DFT results

orthorhombic Nb6CuAg3 in Amm2, #38 / PBEsol (remark: doubtful: it relaxed to a cell whose proportions differ from the given one's by over 8%) / volume: 16.8 Å³/atom
tetragonal Cs2HfCl4Br2 in I4/mmm, #139 / r2SCAN / highest zone-centre vibration of the computed cell: 307.8 cm⁻¹
chalcopyrite BeSiN2 in I-42d, +1% biaxial strain in the (110) plane / PBEsol / lowest optical phonon at the zone centre (negative if imaginary): 430.6 cm⁻¹ / mean lattice thermal conductivity at 300 K: 159.9 W/(m K) / lattice thermal conductivity across the c axis at 300 K: 149.8 W/(m K) / lattice thermal conductivity along the c axis at 300 K: 180.1 W/(m K) / mean lattice thermal conductivity at 300 K with a single isotope of each element: 167.0 W/(m K)
monoclinic Rb2KPdCl4F2 in C2/m, #12 / HSE06 / theoretical band gap: 0.00 eV
trigonal La2AgIn3 in P3m1, #156 / PET-MAD-S 1.6 (machine-learned potential) / shear modulus (Hill average): 33.26 GPa / Young's modulus (Hill average): 84.50 GPa / elastic constant C11: 118.1 GPa / elastic constant C12: 50.13 GPa / elastic constant C13: 43.25 GPa / elastic constant C33: 67.75 GPa
rhombohedral V2WTa2 in R-3m, #166, constrained to the V2WMo2 lattice / LDA / theoretical band gap: 0.00 eV
cubic Sr6SnGeO2 in Fm-3m, #225 / PBEsol / shear modulus (Hill average): 39.82 GPa / Young's modulus (Hill average): 94.26 GPa / highest zone-centre vibration of the computed cell: 341.9 cm⁻¹ / Poisson's ratio (Hill average): 0.184 / longitudinal speed of sound in a polycrystal: 4.621 km/s / transverse speed of sound in a polycrystal: 2.877 km/s
orthorhombic V5Au in Cmmm, #65 / SOGGA11 / volume: 14.6 Å³/atom
rhombohedral Sb2Se2Te in R-3m, #166, +1.5% [11-20]/[0001] shear strain / MACE-MPA-0+D3(BJ) (machine-learned potential) / energy relative to the unstrained cell: 0.494 meV/atom / shear stress: 0.376 GPa
SrIr2Zn in R-3m / r2SCAN / lowest optical phonon at the zone centre (negative if imaginary): 40.27 cm⁻¹ / resistivity from phonons at 300 K (in the basal plane): 46.60 μΩ cm / resistivity from phonons at 300 K (along c): 435.6 μΩ cm / electron-phonon coupling constant λ: 0.444 / electrons' mean free path at 300 K: 5.225 nm
rhombohedral Mg3ZnO4 in R-3m, #166, under uniaxial strain of +0.8% in the [1-100] direction / PBEsol / volume: 9.5 Å³/atom
monoclinic Cs4AuLiAs2 in C2/m, #12 / r2SCAN / static permittivity: 13.1
tetragonal WNiIrRh in I-4m2, #119 / LDA / density of states within about 0.2 eV of the Fermi level: 0.909 states/eV per atom / mean Fermi velocity: 3.304 10⁵ m/s
triclinic GaCl3 in P-1, #2, under 3 GPa pressure / SevenNet-0+D3(BJ) (machine-learned potential) (remark: without LO-TO splitting) / top optical phonon: 435 cm-1
triclinic W4Mo in P-1, #2 / HSE06 / density of states within about 0.4 eV of the Fermi level: 0.354 states/eV per atom
kesterite Ag2ZnGeS4 in I-4, #82 / r2SCAN / lowest optical phonon at the zone centre (negative if imaginary): 30.74 cm⁻¹ / mean electronic relative permittivity: 6.480 / long-wavelength refractive index (mean over directions): 2.546